Simulation summary

1. Sr2TiMnO6 (space group P4/mmm), +2% uniaxial strain along [100]: LAK (remark: not the ground state) largest spin moment on one atom 2.723 μB
2. EuAl2B2O7 (space group R-3c): PBE+U largest spin moment on one atom 6.740 μB
3. WCrN2 (space group P3m1): HSEsol largest spin moment on one atom 1.795 μB
4. NiPt2P2O10 (space group P21/c): PBE+U largest spin moment on one atom 1.780 μB
5. NiVBiO6 (space group Cc): RPBE largest spin moment on one atom 0.982 μB
6. MnHg2S3 (space group I-4m2): optB86b-vdW largest spin moment on one atom 3.968 μB
7. K2MgNiF6 (space group Fm-3m), at 5 GPa: PBE (remark: doubtful) largest spin moment on one atom 1.699 μB
8. Cu5FeF8 (space group R-3m): PBE+U largest spin moment on one atom 4.350 μB